Within GW (G₀W₀@r2SCAN), IrTe2I in Pca2_1 (start: r²SCAN) is found to have a calculated band gap of 1.43 eV.
Within DFT-HSE06, CsNbI3 in P63/mmc is found to have a calculated band gap of 2.25 eV.